First-principles data

| Crystal | Space group | System | Theory | Remark | Result |
|---|---|---|---|---|---|
| Al₄Se₃S | P3m1 | ε_biax = +2.4% in the (0001) plane, all other strains zero | r2SCAN+rVV10 | - | mean electron mass 0.48 m_e |
| GeSiS2Se2 | C2 | - | GGA-PBEsol | without LO-TO splitting | top optical phonon 509 cm-1 |